DFT results

InGaZnO4 in a low-density amorphous state at 5.53 g/cm³, O atom (bonded to 2 In and 1 Zn; to 3 In and 1 Zn without the defect; 3.60 Å from the defect) at interstitial H (charge -1; as a hydroxyl; nearest metals Zn at 2.3 Å, In at 2.6 Å, Zn at 2.9 Å, In at 2.9 Å and Ga at 2.9 Å) by r2SCAN (remark: not checked against measurements; a learned potential made the glass; metals trap two of the electrons, and in HSE06 such forms are almost never as stable as charge +1; without the cell's charged background, about 0.2 eV higher per unit of positive charge; with the core hole its sign may differ) -> ΔE_B(O 1s, initial state) with respect to the pristine-film O average -0.26 eV, O 1s binding energy shift in the initial-state approximation, relative to the same atom without the defect -0.51 eV
amorphous oxide of In and Ga in the atomic ratio 1:2, In atom (neighbours O at 2.08, 2.10, 2.11, 2.11 and 2.32 Å; nearest metal Ga at 3.02 Å; 2.17 Å from the defect) at an O vacancy (charge +1; the missing O was bonded to 4 In; nearest metals In at 2.2 Å, In at 2.3 Å, In at 2.3 Å, Ga at 3.3 Å and Ga at 3.6 Å) by LAK on r2SCAN geometries (remark: not checked against measurements; a learned potential made the glass; it may ionize in a larger cell; the isotropic part lacks core polarization; this form is never the stable one in HSE06) -> Fermi contact term for ¹¹⁵In 309 MHz, smallest-magnitude principal value of the ¹¹⁵In hyperfine tensor 301 MHz, A_mid(¹¹⁵In) (hyperfine principal value of intermediate magnitude) 304 MHz, largest-magnitude principal value of the ¹¹⁵In hyperfine tensor 321 MHz
F-doped amorphous Ga-Zn-O (one F_O, Ga:Zn = 1:2), O site with Ga–O = 1.92 Å and Zn–O = 1.96, 1.99, 2.09 Å before defect formation, E_F = E_CBM, chemical potentials from ½F2 and ½O2 by DD-PBE0 (remark: a learned potential made the glass; not checked against measurements; one site in one model; includes a lasting rearrangement of the glass) -> defect formation energy E^f[X^q] for q = +1 -0.25 eV
gas-phase reaction ZnMe(NMe2) → Zn(NMe2) + Me by a collision-limit estimate on ωB97M(2)//PBE0-D3(BJ) (remark: not checked against measurements) -> upper limit of log10 k∞ (k∞ in s⁻¹) at 200 °C -17.7, upper limit of log10 k∞ (k∞ in s⁻¹) at 300 °C -11.4, upper limit of log10 k∞ (k∞ in s⁻¹) at 400 °C -7.0
amorphous Al2O3 with 7.2 OH per nm², reaction O-H* + Ru(tmm)(CO)3 → O-Ru(CO)3(tmm·H)* (Ru(tmm)(CO)3 = tricarbonyl(trimethylenemethane)ruthenium) at a full inhibitor layer of acetic acid (bound by AcOH + OH* → C2H3O2* + H2O; 5.4 per nm²), 1.11 nm² cell, gas at 10 Pa by transition-state theory on HSE06-D3(BJ)//r2SCAN+rVV10 (remark: not checked against measurements; a surface atom is drawn up, over an unknown barrier; from a constrained structure, not a true saddle; one patch of a glass that a learned potential made; the reference layer relaxed to a lower form; the slab has a lower form; with estimated vibrations) -> log10(k/s⁻¹) from the adsorbed state at 250 °C -27.8
adsorbate-free Au(111) surface, ordered monolayer of the thiol C11H25NS (R-SH → RS* + ½ H2, R = 11-aminoundecyl), molecules packed at 3.92 per nm², 2 to a cell by optB88-vdW on rev-vdW-DF2 geometries (remark: not checked against measurements; without the metal adatoms that real thiolates bind; without the herringbone reconstruction) -> reaction energy per molecule relative to the uncoated surface and gas-phase molecules (negative = favorable) -1.86 eV
clean monoclinic WO3(001), ordered monolayer of the phosphonic acid C18H39O3P (R-PO(OH)2 → RPO3H* + H*, R = octadecyl, H* on a surface anion), molecules packed at 1.84 per nm², 1 to a cell by r2SCAN+rVV10 on rev-vdW-DF2 geometries (remark: not checked against measurements; protons moved, so the layer isn't quite the equation's product) -> reaction energy per molecule relative to the uncoated surface and gas-phase molecules (negative = favorable) -3.38 eV
GaP by r2SCAN + Boltzmann transport (3- and 4-phonon and isotope scattering) (remark: only informally compared with measurements) -> κ_L (300 K, boundary MFP 20 nm) 8.02 W/m-K, κ_L (300 K, boundary MFP 100 nm) 22.2 W/m-K, κ_L (300 K, boundary MFP 1000 nm) 58.7 W/m-K
otherwise H-covered Si(110), band of the bend of SiH bonded to three Si (mixed with the bend of H bonded to Ge and Si; 2 modes per cell) at the reacting site after the step GeH3* → GeH* + H2(g) (at two bonded surface atoms (Si-GeH3 and Si-H)), 1.3 nm² cell by r2SCAN+rVV10 (remark: the product may have lower forms) -> lower end of the band's harmonic frequency range 603 cm-1, upper end of the band's harmonic frequency range 635 cm-1
*CHNH → *HCN + *H on t-WSi2(112) (tetragonal phase, Si-terminated) by harmonic transition-state theory on optB88-vdW//rev-vdW-DF2 (remark: the same calculation in rev-vdW-DF2 missed its lab check on barriers) -> decadic logarithm of the forward rate coefficient in s⁻¹ at 200 °C 4.0, decadic logarithm of the forward rate coefficient in s⁻¹ at 300 °C 5.6, decadic logarithm of the forward rate coefficient in s⁻¹ at 400 °C 6.7
the reaction SiHOH* → SiOH* + H* on Ru(0001) by r2SCAN+rVV10//rev-vdW-DF2 (remark: not checked against measurements; a bond is so stretched that an adsorbate may be little more than its pieces) -> ΔE_r (each adsorbed species calculated separately) -0.15 eV
first transition state in the aqueous cleavage of the Ge-Ge bond of Ge(SiH3)2(OH)-GeH3 (a cluster model of SiGe) by OH⁻, 3 further explicit waters, etchant at 1 mol/L, associative path; at this point: Ge-O forms and H transfer by B3LYP-D4/C-PCM -> Ge–Ge distance to the leaving group 2.439 angstrom, magnitude of the imaginary wavenumber 760 cm-1, r(Ge–O, forming) 2.739 angstrom, angle between the forming bond and the leaving-group bond 81 deg
TiAlN2 [I41/amd], H migration by the interstitial mechanism by r2SCAN (remark: not checked against measurements; by separate channels that join only at a higher energy) -> diffusion barrier in the (001) plane without zero-point correction 0.34 eV, zero-point-corrected activation energy for migration in the (001) plane 0.25 eV
B located at the Σ7 (321)[-111] symmetrical tilt grain boundary in body-centred cubic Mo, 1 solute atom per 0.93 nm² by PBEsol (remark: only its sign in r2SCAN was checked against measurements) -> solute-induced change in the work of separation per solute atom in the Rice-Wang model, solute staying where cleavage leaves it (negative = embrittling) 0.82 eV
GaN(10-10) with NH2 on every surface Ga and H on every surface N, one per atom, reaction N-GaMe2* + H → N-GaMe(CH2)* + H2 (hydrogen abstraction by a radical; following N-H* + GaMe3 → N-GaMe2* + CH4; the grafted Ga is bonded to one N and one NH2 of the surface), periodic surface cell, 0.99 nm² by HSE06-D3(BJ)//r2SCAN+rVV10 (remark: not checked against measurements) -> adsorption energy before reaction (negative if bound) -0.04 eV, reaction energy from separated reactants to separated products -0.06 eV, best-site reaction energy including product desorption, from separated reactants to separated products (best of the sites found) -0.13 eV, E_rxn with the gaseous product still adsorbed, relative to the separated reactants -0.13 eV, desorption energy of the gaseous product 0.07 eV
lone magnesium adatom on suspended monolayer 1H-MoSe2 with a molybdenum monovacancy by r2SCAN+rVV10 (remark: not checked against measurements; the atom falls into the opening, which then holds it; leaving the opening costs more) -> cross-layer diffusion barrier starting at the landing site 0.00 eV